First-principles data

## an isolated pair of neutral Zn and W atoms, lowest electronic state found, spin-unrestricted
scalar-relativistic r2SCAN results
spin-squared expectation value ⟨S²⟩ at 1.4 Å: 6.04
spin-squared expectation value ⟨S²⟩ at 1.5 Å: 6.04
spin-squared expectation value ⟨S²⟩ at 1.6 Å: 6.05
spin-squared expectation value ⟨S²⟩ at 1.8 Å: 12.01
spin-squared expectation value ⟨S²⟩ at 2 Å: 12.01
spin-squared expectation value ⟨S²⟩ at 2.2 Å: 12.02

## amorphous SiO2 with 4.1 OH/nm², reaction O-H* + Ir(acac)3 → O-Ir(acac)2* + Hacac (Ir(acac)3 = tris(acetylacetonato)iridium) at a full inhibitor layer of (dimethylamino)trimethylsilane (bound by SiMe3(NMe2) + H* → SiC3H9* + C2H7N; 2.8 per nm²), less one molecule per cell,, 1.45 nm² supercell
HSE06-D3(BJ)//r2SCAN+rVV10 results
remark: not checked against measurements; one patch of a glass that a learned potential made; the slab has a lower form
reaction energy with the products still adsorbed, referenced to the separated reactants: 0.47 eV
reaction energy between isolated reactants and isolated products: 1.33 eV

## amorphous In-Ga-Zn oxide (In:Ga:Zn = 2:2:1), O atom (bonded to 2 In and 1 Ga; to 2 In, 1 Ga and 1 Zn without the defect; 3.74 Å from the defect) at interstitial H (charge +1; as a hydroxyl; nearest metals Ga at 2.3 Å, Ga at 2.4 Å, Ga at 2.6 Å, Zn at 2.7 Å and In at 2.7 Å)
DFT-r2SCAN results
remark: such values missed their lab check; a learned potential made the glass; the sign means little, as η is near 1
¹⁷O quadrupole coupling constant (C_Q): -4.34 MHz
quadrupolar asymmetry: 0.94

## rock-salt-structured MgO with Mg-site Be substitution (1 in 16 f.u.), epitaxial (111) film at -2% misfit strain, monoclinic Cm
DFT (LDA) results
remark: not checked against measurements
E(strained) − E(stress-free): 15.7 meV per formula unit
mean in-plane stress (positive for tension): -8.0 GPa